compound  case  theory  remark  interatomic distance between bonded F and S atoms [Å]  vertical distance above the highest heavy atom of the adsorbate-free surface [Å]
bare monoclinic HfO2(-111)  F atom (in F3S; bonded to S) of reacted SF4 (split into F3S (on Hf and O) and F (on Hf)), coverage 0.76 per nm²  r2SCAN+rVV10  other products may be lower  1.56  2.2